First-principles data

Compound & Case & Functional & Remark & Binding energy (positive if bound) relative to a free F atom (Fermi level at the VBM of amorphous InGaZnO4) [eV] & Binding energy (positive if bound) relative to a free F atom (Fermi level at mid-gap of amorphous InGaZnO4) [eV] & Binding energy (positive if bound) relative to a free F atom (Fermi level at the CBM of amorphous InGaZnO4) [eV] \\
\hline
near-interfacial V_O defect with one F atom added, a-Al$_{2}$O$_{3}$ on a-InGaZnO$_{4}$ & a-InGaZnO$_{4}$ side of interface 2, d = 0.7 Å & HISS & one site in one model; a lower structure may be missing; not checked against measurements & 2.78 & 4.55 & 6.33 \\
an O vacancy with added F near the interface of amorphous SiO2 on amorphous InGaZnO4 & 2.2 Å into the amorphous InGaZnO4 from interface 2 & r2SCAN & one site in one model; the defect moves or rebonds away from this site; an unsure charge correction; a lower structure may be missing; not checked against measurements & 3.57 & 4.32 & 5.08 \\